Simulation summary

Formula  Space group  Theory  Calculated bandgap [eV]
CaCo2B2  Fddd  r²SCAN  0.00
InSiPS  Pmn2_1  r2SCAN+rVV10  0.93
Rb2Li2Mg3H3F7  Immm  HSE06  7.33
NaMnInF6  P42nm  r2SCAN+U  3.10